Computed values

We ran transition-state theory on rev-vdW-DF2//r²SCAN+rVV10 on the reaction O-H* + HfCpCl3 → O-HfCl3* + CpH (HfCpCl3 = trichloro(cyclopentadienyl)hafnium) at a full inhibitor layer of bis(dimethylamino)dimethylsilane (bound by SiMe2(NMe2)2 + H* → SiC4H12N* + C2H7N; 2.1 per nm²) on amorphous SiO2 with 4.1 OH per nm² (1.45 nm² cell, gas at 10 Pa) (remark: not checked against measurements; an unconfirmed saddle; one patch of a glass that a learned potential made; the separated products may be too high; the slab has a lower form; with estimated vibrations) and found that its log10 of the net rate per site in s⁻¹ at 150 °C, ignoring competing reactions is -20.0, its log10 of the net rate per site in s⁻¹ at 250 °C, ignoring competing reactions is -16.7 and its log10 of the net rate per site in s⁻¹ at 350 °C, ignoring competing reactions is -14.4.

When the reaction Hf(MeCp)2Me(OMe) → C14H19HfO* + H* (by C-H scission; Hf(MeCp)2Me(OMe) = methoxo(methyl)bis(methylcyclopentadienyl)hafnium) at a full inhibitor layer of acetic acid (bound by AcOH → C2H3O2* + ½ H2; 7.6 per nm²), less one molecule per cell, on bare ruthenium(0001) (1.57 nm² cell, gas at 10 Pa) is calculated with transition-state theory on r²SCAN+rVV10 (remark: not checked against measurements; a product has no bond to the surface, and might desorb; assumes that the H is carried off; with estimated vibrations), the log10 of the net rate per site in s⁻¹ at 150 °C, ignoring competing reactions is -18.1, the log10 of the net rate per site in s⁻¹ at 250 °C, ignoring competing reactions is -15.5 and the log10 of the net rate per site in s⁻¹ at 350 °C, ignoring competing reactions is -13.7.

We ran transition-state theory on r²SCAN+rVV10 on the reaction Hf(OiPr)4 → C12H27HfO4* + H* (by C-H scission; Hf(OiPr)4 = tetraisopropoxohafnium) at a full inhibitor layer of (dimethylamino)trimethylsilane (bound by SiMe3(NMe2) → SiC5H14N* + ½ H2; 2.0 per nm²) on bare W(110) (1.48 nm² cell, gas at 10 Pa) (remark: not checked against measurements; an unconfirmed saddle; assumes that the H is carried off; the inhibitors move aside, over an unknown barrier; with estimated vibrations) and found that its log10 of the net rate per site in s⁻¹ at 150 °C, ignoring competing reactions is -10.1, its log10 of the net rate per site in s⁻¹ at 250 °C, ignoring competing reactions is -9.4 and its log10 of the net rate per site in s⁻¹ at 350 °C, ignoring competing reactions is -8.9.

When the reaction O-H* + GeCl4 → O-GeCl3* + HCl on amorphous Al$_{2}$O$_{3}$ with 7.2 OH/nm² (1.11 nm² cell, gas at 10 Pa) is calculated with transition-state theory on HSE06-D3(BJ)//r²SCAN+rVV10 (remark: r2SCAN+rVV10 missed its lab check on sticking probabilities; includes a surface proton's move; one patch of a glass that a learned potential made; the slab has a lower form), the log10 of the net rate per site in s⁻¹ at 150 °C, ignoring competing reactions is 4.2, the log10 of the net rate per site in s⁻¹ at 250 °C, ignoring competing reactions is 4.2, the log10 of the net rate per site in s⁻¹ at 350 °C, ignoring competing reactions is 4.0 and the log10 of the net rate per site in s⁻¹ at 450 °C, ignoring competing reactions is 3.6.

When the reaction N-H* + SiMe(NMe2)3 → N-SiMe(NMe2)2* + HNMe2 (SiMe(NMe2)3 = tris(dimethylamino)(methyl)silane) on amorphous Si$_{3}$N$_{4}$ with surface densities of 4.3 NH$_{2}$ and 4.3 NH per nm² (1.16 nm² cell, gas at 10 Pa) is calculated with transition-state theory on ωB97M-V//r²SCAN+rVV10 (remark: r2SCAN+rVV10 missed its lab check on sticking probabilities; its edge-sharing tetrahedra may be unusually reactive; one patch of a glass that a learned potential made; the slab has a lower form), the log10 of the net rate per site in s⁻¹ at 150 °C, ignoring competing reactions is -13.1, the log10 of the net rate per site in s⁻¹ at 250 °C, ignoring competing reactions is -11.3, the log10 of the net rate per site in s⁻¹ at 350 °C, ignoring competing reactions is -10.1 and the log10 of the net rate per site in s⁻¹ at 450 °C, ignoring competing reactions is -9.2.

When the reaction Ru(EtCp)2 → C14H17Ru* + H* (by C-H scission; Ru(EtCp)2 = bis(ethylcyclopentadienyl)ruthenium) at a full inhibitor layer of ethanol (bound by EtOH → C2H5O* + ½ H2; 4.7 per nm²), less one molecule per cell, on bare Cu(111) (1.48 nm² cell, gas at 10 Pa) is calculated with transition-state theory on optB88-vdW//r²SCAN+rVV10 (remark: not checked against measurements; an unconfirmed saddle; assumes that the H is carried off; the inhibitors move aside, over an unknown barrier; with estimated vibrations), the log10 of the net rate per site in s⁻¹ at 150 °C, ignoring competing reactions is -7.3, the log10 of the net rate per site in s⁻¹ at 250 °C, ignoring competing reactions is -6.0 and the log10 of the net rate per site in s⁻¹ at 350 °C, ignoring competing reactions is -5.1.